Calculated properties

Formula & Case & Theory & Average length of the stretching bonds [Å] \\
\hline
α-cristobalite SiO$_2$(101) with a single-silanol density of 4.9 nm⁻² & band of the Si-O stretch of OH bonded to Hf and Si (one mode per cell) at the reacting site before the step O-HfCl3* + Me2NNH2 → O-HfCl2(NHNMe2)* + HCl (earlier: HfCl4 binds at O-H and loses Cl as HCl), 1.6 nm² cell & PBEsol & 1.685 \\